PET-OMat-S (machine-learned potential) run on Nb2NiSb (P21/m), on the lattice of Nb2NiAs finished: VRH shear modulus G = 48.78 GPa, VRH Young's modulus = 137.5 GPa, ν_VRH = 0.409, polycrystalline longitudinal sound velocity = 5.712 km s⁻¹, transverse acoustic velocity vT in polycrystalline form = 2.242 km s⁻¹, θD from elastic constants = 302.3 K
vdW-DF2 run on tetragonal Al2CdZr (P4/mmm, #123) finished: θD from elastic constants = 371.9 K
DFT-LDA run on orthorhombic Al6Mn, under uniaxial strain of -1.5% in the [001] direction finished: average DOS within approximately ±0.4 eV of the Fermi level = 0.338 states/eV per atom
r²SCAN run on tetragonal Li5PSe (P4/mmm, #123) finished: bulk modulus = 39 GPa
LAK run on CdInGaGeN4 (I-4) finished: CBM effective mass = 0.14 m_0
PET-OMat-S (machine-learned potential) run on monoclinic Cu5Ag3 (P2/m, #10), under biaxial strain of +3% in the (001) plane, other dimensions fixed finished: strain energy per atom = 17.42 meV per atom, average in-plane stress (σxx + σyy)/2 (tensile > 0) = 6.058 GPa
HSE run on hexagonal TiCuLa3S7 (P6_3, #173) finished: elastic modulus C33 = 83.52 GPa, elastic modulus C44 = 31.02 GPa, ν_VRH = 0.297, polycrystalline longitudinal sound velocity = 4.778 km s⁻¹, transverse acoustic velocity vT in polycrystalline form = 2.567 km s⁻¹, θD from elastic constants = 300.4 K
DFT-LDA run on tetragonal NiCaO2 (P4/mmm, #123) finished: calculated band gap Eg = 0.00 eV